Calculated properties

[DFT-r2SCAN] Ca-Ir-Ga-Al compound Ca₂Ir₂GaAl [C2/c]: density of states within about 0.4 eV of the Fermi level = 0.377 states/eV per atom
[DFT-r2SCAN] Au-Ag-Zn compound Au₅Ag₄Zn₄ [P-1], neutral Au vacancy (next to 8 Au and 4 Zn), 26-atom supercell, referenced to the pure elements: formation energy = 0.48 eV